Calculated properties

Task: estimate the r2SCAN+rVV10 shifted to the HSE06 gap result for LiBa2AlS4 [P21/m].
Answer: onset of direct absorption at 1 per μm 4.07 eV, theoretical onset above band gap 0.89 eV, onset of direct absorption at 10 per μm 4.87 eV, direct absorption at 589 nm 0.00 per μm and efficiency of an ideal solar cell 0.5 μm thick by direct absorption 0.2 %

Q: What does r2SCAN+rVV10 shifted to the HSE06 gap give for monoclinic Br8 Ca2 Na1 Y1 [P2/m, monoclinic]?
A: The onset of direct absorption at 1 per μm is 5.33 eV, the theoretical onset above band gap is 0.11 eV, the onset of direct absorption at 10 per μm is 5.53 eV, the direct absorption at 589 nm is 0.00 per μm and the efficiency of an ideal solar cell 0.5 μm thick by direct absorption is 0.0 %.

Task: estimate the r2SCAN+rVV10 shifted to the HSE06 gap result for triclinic C$_{10}$H$_{10}$N$_{2}$O$_{8}$S$_{2}$Zn [P-1, triclinic].
Answer: onset of direct absorption at 1 per μm 3.92 eV, theoretical onset above band gap 0.01 eV, onset of direct absorption at 10 per μm 4.21 eV, direct absorption at 589 nm 0.00 per μm and efficiency of an ideal solar cell 0.5 μm thick by direct absorption 0.1 %

Q: What does r2SCAN shifted to the HSE06 gap give for orthorhombic Cr1 Na2 O4 [Cmcm, orthorhombic]?
A: The onset of direct absorption at 1 per μm is 4.28 eV, the theoretical onset above band gap is 0.00 eV, the onset of direct absorption at 10 per μm is 4.48 eV, the direct absorption at 589 nm is 0.00 per μm and the efficiency of an ideal solar cell 0.5 μm thick by direct absorption is 0.0 %.

Q: What does r2SCAN shifted to the HSE06 gap give for CsAgC2 [P42/mmc]?
A: The onset of direct absorption at 1 per μm is 3.54 eV, the theoretical onset above band gap is 0.07 eV, the onset of direct absorption at 10 per μm is 3.96 eV, the direct absorption at 589 nm is 0.00 per μm and the efficiency of an ideal solar cell 0.5 μm thick by direct absorption is 1.1 %.

Q: What does r2SCAN shifted to the HSE06 gap give for hexagonal Cs1 Ga1 O4 Si1 [P6$_{3}$, hexagonal]?
A: The onset of direct absorption at 1 per μm is 6.99 eV, the theoretical onset above band gap is 0.97 eV, the onset of direct absorption at 10 per μm is 7.46 eV, the direct absorption at 589 nm is 0.00 per μm and the efficiency of an ideal solar cell 0.5 μm thick by direct absorption is 0.0 %.

Task: estimate the r2SCAN shifted to the HSE06 gap result for monoclinic Ca2 O12 Si4 Zr1 [P2$_{1}$/m, monoclinic].
Answer: onset of direct absorption at 1 per μm 7.04 eV, theoretical onset above band gap 0.30 eV, onset of direct absorption at 10 per μm 7.20 eV, direct absorption at 589 nm 0.00 per μm and efficiency of an ideal solar cell 0.5 μm thick by direct absorption 0.0 %

Q: What does r2SCAN+rVV10 shifted to the HSE06 gap give for triclinic C$_{32}$H$_{36}$AsClNO$_{4}$Rh [P1, triclinic]?
A: The onset of direct absorption at 1 per μm is 4.05 eV, the theoretical onset above band gap is 0.00 eV, the onset of direct absorption at 10 per μm is 4.94 eV, the direct absorption at 589 nm is 0.00 per μm and the efficiency of an ideal solar cell 0.5 μm thick by direct absorption is 0.0 %.

Task: estimate the r2SCAN shifted to the HSE06 gap result for CaSn(OH)2Br2 [P3m1].
Answer: onset of direct absorption at 1 per μm 4.20 eV, theoretical onset above band gap 0.98 eV, onset of direct absorption at 10 per μm 4.21 eV, direct absorption at 589 nm 0.00 per μm and efficiency of an ideal solar cell 0.5 μm thick by direct absorption 0.0 %

Q: What does r2SCAN+rVV10 shifted to the HSE06 gap give for triclinic C$_{19}$H$_{14}$O$_{4}$ [P-1, triclinic]?
A: The onset of direct absorption at 1 per μm is 3.79 eV, the theoretical onset above band gap is 0.08 eV, the onset of direct absorption at 10 per μm is 3.85 eV, the direct absorption at 589 nm is 0.00 per μm and the efficiency of an ideal solar cell 0.5 μm thick by direct absorption is 0.3 %.

Task: estimate the r2SCAN+rVV10 shifted to the HSE06 gap result for rhombohedral Be2 Br8 Cs1 Y1 [R-3, rhombohedral].
Answer: onset of direct absorption at 1 per μm 4.46 eV, theoretical onset above band gap 0.06 eV, onset of direct absorption at 10 per μm 5.14 eV, direct absorption at 589 nm 0.00 per μm and efficiency of an ideal solar cell 0.5 μm thick by direct absorption 0.0 %

Task: estimate the r2SCAN+rVV10 shifted to the HSE06 gap result for orthorhombic Cl5 Cs1 K2 Sr1 [Immm, orthorhombic].
Answer: onset of direct absorption at 1 per μm 6.16 eV, theoretical onset above band gap 0.26 eV, onset of direct absorption at 10 per μm 7.19 eV, direct absorption at 589 nm 0.00 per μm and efficiency of an ideal solar cell 0.5 μm thick by direct absorption 0.0 %